Simulation summary

compound; symmetry; system; theory; result
Zn2SSe; P63mc; +1% biaxial strain in the (0001) plane; PET-OMat-S (machine-learned potential); lowest optical phonon frequency at Γ (imaginary shown as negative) 46.37 cm⁻¹
2H-AgAlO₂; -; -; DFT (PBEsol); "lowest optical phonon frequency at Γ (imaginary shown as negative) 48.63 cm⁻¹; mean electronic dielectric constant ε_∞ 5.947; isotropically averaged refractive index n(λ → ∞) 2.438; signed birefringence (n_ε − n_ω) -0.170"
trigonal GaAl₂As₃; P3m1, No. 156; -; DFT (PBEsol); lowest optical phonon frequency at Γ (imaginary shown as negative) 41.98 cm⁻¹
trigonal Mg₂CdZnO₄; P3m1, No. 156; shear strain of +4.5% between the [1-100] and [0001] directions; MACE-MPA-0 (machine-learned potential); lowest optical phonon frequency at Γ (imaginary shown as negative) 51.46 cm⁻¹
tetragonal SrAl₂ZrO₆; P4/mmm, No. 123; -; MACE-MPA-0 (machine-learned potential); lowest optical phonon frequency at Γ (imaginary shown as negative) -210.9 cm⁻¹
orthorhombic SiGe; Pmma, No. 51; -; r2SCAN meta-GGA; lowest optical phonon frequency at Γ (imaginary shown as negative) 108.3 cm⁻¹
monoclinic SnGeO₄; P2₁/c, No. 14; biaxial ε_∥ = +1.6%, (001) plane; PET-MAD-S 1.6 (machine-learned potential); lowest optical phonon frequency at Γ (imaginary shown as negative) 83.24 cm⁻¹
tetragonal ScYN₂; P4/mmm, No. 123; -; r2SCAN meta-GGA; lowest optical phonon frequency at Γ (imaginary shown as negative) -114.2 cm⁻¹
trigonal Sr₃SiSe; P3m1, No. 156; at 1 gigapascals; DFT (PBE); lowest optical phonon frequency at Γ (imaginary shown as negative) 47.90 cm⁻¹
rhombohedral Ga₂SbCl; R-3m, No. 166; -; PET-OMat-S (machine-learned potential); lowest optical phonon frequency at Γ (imaginary shown as negative) -80.89 cm⁻¹
rock-salt ZrN; Fm-3m; +1.5% biaxial strain in the (001) plane; DFT (PBE); lowest optical phonon frequency at Γ (imaginary shown as negative) 436.4 cm⁻¹
cubic CaTiO3; Pm-3m; -; DFT-LDA; lowest optical phonon frequency at Γ (imaginary shown as negative) -140.5 cm⁻¹